Calculated properties

formula	space group	system	functional	remark	calculated band gap [eV]	measured
B2 MnAu	-	-	SCAN	-	0.00	MnAu (phase not stated): band gap = 0 eV (metallic, no gap)
trigonal ordered InSe<sub>0.75</sub>S<sub>0.25</sub>	P3m1, No. 156	-	PBEsol+D3	-	0.37	-
tetragonal potassium chromium fluoride K<sub>3</sub>CrF<sub>7</sub>	P4/mbm, No. 127	-1.5% uniaxial deformation along [100]	PBE	doubtful: the gap is so narrow that the bands may be crossed or inverted	0.10	-
α-Zn3P2	P42/nmc	-1% biaxial strain in the (100) plane	LDA	-	0.25	unstrained Zn3P2 (tetragonal, P42/nmc): band gap = 1.5 eV (direct)